Simulation summary

crystal  symmetry  case  functional  remark  engineering strain corresponding to the ideal tensile strength [%]
RuSi  No. 221  tensile axis ∥ [211], all other σ$_{ij}$ = 0  RPBE  not checked against measurements; in r2SCAN an instability sets in before the peak  22.5